Task: estimate the r2SCAN+rVV10 result for Sn2AlTaO6 (R-3) (on the lattice of Ge2AlTaO6).
Answer: effective mass of electrons 0.96 m0

Q: What does MS1 give for InAl5P2As4 (P3m1) (at 0.5 GPa)?
A: The effective mass of electrons is 0.35 m0.

Q: What does HSE06+D3(BJ) give for orthorhombic C2N2Se (#61) (on the lattice of C2N2S)?
A: The effective mass of electrons is 1.43 m0.

Q: What does r²SCAN give for trigonal Bi2KLaLi2 (#164)?
A: The effective mass of electrons is 0.74 m0.

Q: What does HSE give for InGaAl5P7 (R3m) (+1% biaxial strain in the (0001) plane)?
A: The effective mass of electrons is 0.33 m0.

Q: What does AM05 give for hexagonal zinc telluride (#186) (-2% uniaxial strain along [11-20])?
A: The effective mass of electrons is 0.09 m0.
Experimentally, unstrained ZnTe (cubic, F-43m) has an electron mass of 0.122 m_e.

Task: estimate the GGA-PBEsol result for Sb2O3 (P63mc) (at 4 GPa).
Answer: effective mass of electrons 0.36 m0

Task: estimate the GGA-PBEsol result for chalcopyrite copper gallium telluride.
Answer: effective mass of electrons 0.04 m0

Task: estimate the GGA-PBEsol result for CsRbCa2As2 (P4mm).
Answer: effective mass of electrons 0.22 m0

Task: estimate the LDA result for CdI2-type nickel dioxide (+1.6% uniaxial strain along [1-100]) (remark: doubtful: it relaxed to a cell whose proportions differ from the given one's by over 8%).
Answer: effective mass of electrons 0.72 m0

Q: What does HSE give for A-type Y2O3 (P-3m1)?
A: The effective mass of electrons is 0.75 m0.

Q: What does r²SCAN give for rhombohedral Al3BN6Sc2 (#146) (+2% biaxial strain in the (0001) plane)?
A: The effective mass of electrons is 1.55 m0.

Q: What does HISS give for rhombohedral bismuth ferrite (#161) (-1% biaxial strain in the (11-20) plane)?
A: The effective mass of electrons is 1.49 m0.

Q: What does r2SCAN+rVV10 give for monoclinic C10Mn2O10 (#15) (remark: doubtful)?
A: The effective mass of electrons is 3.62 m0.

Task: estimate the MS0 result for trigonal CaO8Zn7 (#156).
Answer: effective mass of electrons 0.21 m0

Task: estimate the r²SCAN result for Ga2SnGeO7 (Cm) (on the lattice of In2SnGeO7).
Answer: effective mass of electrons 0.22 m0

Task: estimate the r2SCAN+D3(BJ) result for rhombohedral C3H12AlN (#160).
Answer: effective mass of electrons 1.66 m0

Q: What does r²SCAN give for orthorhombic aluminum niobate (#18)?
A: The effective mass of electrons is 1.33 m0.

Q: What does r2SCAN+rVV10 give for trigonal ytterbium oxysulfide (#164) (at 12 GPa)?
A: The effective mass of electrons is 0.64 m0.

Q: What does r²SCAN give for Hg2Be3Se3Te2 (Cm) (-2% uniaxial strain along [010])?
A: The effective mass of electrons is 0.15 m0.

Q: What does rVV10 give for C10H8As3O6Ta (C2)?
A: The effective mass of electrons is 1.30 m0.

Q: What does MS2 give for KBaAs (P-62m)?
A: The effective mass of electrons is 0.24 m0.

Q: What does GGA-PBEsol give for trigonal BiBr6CsSr (#163)?
A: The effective mass of electrons is 2.13 m0.

Task: estimate the r²SCAN result for Hf2NbVO8F2 (Cm) (at 4 GPa) (remark: doubtful).
Answer: effective mass of electrons 2.12 m0